SevenNet-l3i5 (machine-learned potential) predicts that the monoclinic Al$_2$Si$_2$O$_7$(010) surface [P2$_1$/c, monoclinic] (4.7 Å slab) has an E$_{surf}$ of 0.81 J m-2.